DFT results

* strontium copper oxide (SrCuO2), (100)-cut slab, thickness: approx. 9 Å: optB88-vdW DOS within ~0.2 eV of EF 0.192 states/eV per atom
* erbium nickel germanide (ErNi2Ge2) (space group I4/mmm, No. 139): LDA+U DOS within ~0.2 eV of EF 0.784 states/eV per atom, near-EF spin polarization -15.80 %, max. atomic spin moment ms 2.936 Bohr magnetons